[Ta(C9H6NO)(OH)4](aq), distorted octahedral, singlet, ligand bound by 1 phenolic O and 1 ring N; ligand, in any protonation state: 8-hydroxyquinolinate by ωB97M-V/SMD//B3LYP-D4 with no outer waters -> IAO charge on Ta 1.97 e, intrinsic atomic orbital charge on the 8-hydroxyquinolinate ligand -0.32 e, IAO group charge averaged over the hydroxide ligands -0.41 e, IAO charge on the most positive H 0.419 e